Calculated properties

monoclinic Rb₃CePm₂S₆ in C2/m by r2SCAN+rVV10 -> total magnetic moment without the Pm 4f contribution 1 μB per formula unit, magnetization excluding the Pm 4f moments 0.034 T
Li2CePmSe4 in P2/m by r²SCAN -> total magnetic moment without the Pm 4f contribution 0.00 μB per formula unit